Calculations on BiMg₄CsSb₂ [P4/mmm] with r²SCAN+rVV10 yield an average Bader volume of Cs of 41.8 Å3, an average Bader volume of Mg of 8.1 Å3, an average Bader volume of Bi of 59.7 Å3 and an average Bader volume of Sb of 62.4 Å3.
With HSE06 hybrid DFT, we obtain for HgGeSb₂ [I4̄2d] a calculated energy gap of 0.0 eV.
Calculations on AgTlLiCl₃ [P2₁/m] with r²SCAN+rVV10 yield an effective electron mass in the b direction of 0.66 m_0, an electron effective mass along a direction 14° from [100] of 1.2 m_0 and an electron effective mass along a direction 14° from the reciprocal axis c* of 3.0 m_0.
Calculations on InAg₂Ca [Fm3̄m] with r2SCAN meta-GGA yield an Ag 4d electron count per atom (filled states) of 9.8, an Ag 4d-band center vs. E_F (occupied states) of -5.05 eV, an In 5s electron count per atom (filled states) of 1.5, an In 5s-band center vs. E_F (occupied states) of -5.60 eV, an In 5p electron count per atom (filled states) of 3.0 and an In 5p-band center vs. E_F (occupied states) of -2.17 eV.
With r2SCAN meta-GGA, we obtain for HfInCuS₄ [Imma] an enthalpy of formation of -1.1 eV atom⁻¹.
With r2SCAN meta-GGA, we obtain for Pt₃NiMn [Cmcm] a magnitude of the Mn spin magnetic moment with spin-orbit coupling of 3.88 Bohr magnetons and a magnitude of the Ni spin magnetic moment with spin-orbit coupling of 1.01 Bohr magnetons.
With r2SCAN meta-GGA, we obtain for Co₃V₂Si [P6₃/mmc] a worst-axis resistivity scaling figure of merit ρ_0 × λ of 29.6 ×10⁻¹⁶ Ω m².
Calculations on GaAuPd₄P [P4/mmm] with r2SCAN meta-GGA yield a volume per atom of 15 Å3/atom.
With r2SCAN meta-GGA, we obtain for Zn₆Au₄Sr [P6̄m2] a G-modulus of 18.3 GPa, a tensile modulus of 51.6 GPa, a Poisson's ratio ν of 0.41, a calculated density of 10.5 g/cc, a bulk modulus (K) of 94.9 GPa and an elastic anisotropy index Aᵁ of 0.45.
Calculations on C₆H₁₂CuN₄OS₂ [Cc] with r²SCAN+rVV10 shifted to the HSE06 gap yield a direct optical absorption onset E_onset at 1 μm⁻¹ of 3.64 eV, a calculated absorption onset energy minus bandgap of 0.01 eV, a direct optical absorption onset E_onset at 10 μm⁻¹ of 6.06 eV, a linear absorption coefficient (direct transitions, 589 nm) of 0.00 per μm and a limiting efficiency of a 0.5-micrometre-thick solar cell based on the direct absorption spectrum of 0.7 %.
With r2SCAN meta-GGA, we obtain for Sc4CoNi2Pt [R-3m] (remark: metallic, and in good metals electrons carry most of the heat) a K/μ of 2.01, a longitudinal sound velocity v_L of 5.25 km s⁻¹, a transverse sound velocity of 2.87 km s⁻¹, a Debye sound velocity v_D of 3.20 km s⁻¹, a Θ_D of 376 K and a theoretical minimum κ_L of 0.95 W/(m K).
Calculations on Pt₄PdTa [C2/m] with r2SCAN meta-GGA yield a spectral position of the reflectivity minimum of 480 nm and a R at the reflectance dip of 56 %.
Calculations on Ac2IrO6 [P21/c] with r2SCAN meta-GGA yield a volume per atom of 16 Å3/atom.
With r2SCAN meta-GGA, we obtain for Ca2RhPtSn4 [Amm2] an interband part of Im ε(ω) at a photon energy of 0.5 eV of 39, an interband part of Im ε(ω) at a photon energy of 0.75 eV of 26, an interband part of Im ε(ω) at a photon energy of 1 eV of 23, an interband part of Im ε(ω) at a photon energy of 1.25 eV of 21, an interband part of Im ε(ω) at a photon energy of 1.5 eV of 17 and an interband part of Im ε(ω) at a photon energy of 2 eV of 16.
With r2SCAN meta-GGA, we obtain for In₂Cd₂PdNiLi₂ [P4̄m2] a volume per atom of 17 Å3/atom.
With r2SCAN meta-GGA, we obtain for Pt2Ga2Al [P-3m1] an interband part of Im ε(ω) at a photon energy of 0.5 eV of 20, an interband part of Im ε(ω) at a photon energy of 0.75 eV of 14, an interband part of Im ε(ω) at a photon energy of 1 eV of 8.7, an interband part of Im ε(ω) at a photon energy of 1.25 eV of 13, an interband part of Im ε(ω) at a photon energy of 1.5 eV of 11 and an interband part of Im ε(ω) at a photon energy of 2 eV of 14.
Calculations on Tl2CrUCl8 [P-1] with r²SCAN+U+rVV10 yield a Tl 6s electron count per atom (filled states) of 2.0, a DOS-weighted average of E − E_VBM over occupied Tl 6s states of -3.92 eV, a Tl 6p electron count per atom (filled states) of 0.7, a Cr 3d electron count per atom (filled states) of 4.6, a DOS-weighted average of E − E_VBM over occupied Cr 3d states of -1.59 eV and a U 6d electron count per atom (filled states) of 2.1.
Calculations on Zn₄Ag₂Ca₃ [C2/m] with r2SCAN meta-GGA yield an enthalpy of formation of -0.3 eV atom⁻¹.
With r2SCAN meta-GGA, we obtain for PdMg₃ [Cmcm] a bare Drude plasma energy of 6.85 eV, a lowest bare plasma energy over all polarisations of 5.93 eV, a first (lowest) plasmon energy of 9.91 eV, a negative of the ratio of the real to the imaginary part of the permittivity at 633 nm of 1.6, an α_s (opaque sample) of 18 % and a VLT (10 nm film) of 29 %.
With r2SCAN meta-GGA, we obtain for BiCuO₅As [P1̄] an electron effective mass along a direction 8° from [100] of 3.9 m_0, an electron effective mass along a direction 16° from the reciprocal axis c* of 16 m_0 and an electron effective mass along an axis tilted 20 degrees from [011̄] of 21 m_0.
With r2SCAN meta-GGA, we obtain for Mg4Pd2Ag [R-3m] an interband part of Im ε(ω) at a photon energy of 3 eV of 6.9 and an interband part of Im ε(ω) at a photon energy of 5 eV of 3.2.
With r2SCAN meta-GGA, we obtain for Al₂ZnPdRh₂Zr₃ [Amm2] a volume per atom of 17 Å3/atom.
Calculations on Y4Ru3Pd [P4/mmm] with r2SCAN meta-GGA yield an enthalpy of formation of -0.5 eV atom⁻¹.
With r²SCAN+U+rVV10, we obtain for PdFe₂KCl₈ [C2/m] a valence-band separation E_v1 − E_v2 within the VBM spin channel of 0.29 eV.
With r²SCAN+rVV10, we obtain for C₁₄H₈ClCuN₄ [P2/c] an enthalpy of formation of 0.0 eV atom⁻¹.
With r²SCAN+rVV10, we obtain for TlCsAsH [P3m1] an average Bader charge of Cs of 0.73 e, an average Bader charge of Tl of 0.10 e, an average Bader charge of As of -0.46 e and an average Bader charge of H of -0.37 e.
With r²SCAN+rVV10, we obtain for C₄H₈Cl₄NOP [P2₁/c] a principal component of the electric field gradient at the phosphorus site of -6.94 ×10²¹ V/m², an EFG asymmetry parameter η at the P site of 0.47, a principal component of the electric field gradient at the oxygen site of 7.77 ×10²¹ V/m², an EFG asymmetry parameter η at the O site of 0.01, an O quadrupolar coupling magnitude of 4.81 MHz and a highest O NQR frequency of 1.44 MHz.
With r2SCAN meta-GGA, we obtain for SnCu₅As [P4/mmm] an As 4s electron count per atom (filled states) of 1.7, an As 4s-band center vs. E_F (occupied states) of -12.18 eV, an As 4p electron count per atom (filled states) of 4.3 and an As 4p-band center vs. E_F (occupied states) of -4.52 eV.
With r²SCAN+rVV10 shifted to the HSE06 gap, we obtain for US₂I₂ [C2/m] a 589 nm refractive index for polarization 42° off the c-axis of 2.16, a refractive index along the b axis at 589 nm of 2.32 and a refractive index n at 21° from [100] (λ = 589 nm) of 2.34.
With r²SCAN+rVV10, we obtain for TiTe2 [R-3m] a worst-axis resistivity scaling figure of merit ρ_0 × λ of 272 ×10⁻¹⁶ Ω m².
With HSE06 hybrid DFT, we obtain for KCd3Cl7·4H2O [P21/m] a calculated smallest direct band-gap energy E_g,dir of 5.04 eV and a calculated fundamental gap including spin–orbit effects of 4.98 eV.
Calculations on Sr2IrCuN [P4/mmm] with r2SCAN meta-GGA (remark: metallic, and in good metals electrons carry most of the heat) yield a K/μ of 1.90, a longitudinal sound velocity v_L of 4.34 km s⁻¹, a transverse sound velocity of 2.41 km s⁻¹, a Debye sound velocity v_D of 2.68 km s⁻¹, a Θ_D of 287 K and a theoretical minimum κ_L of 0.65 W/(m K).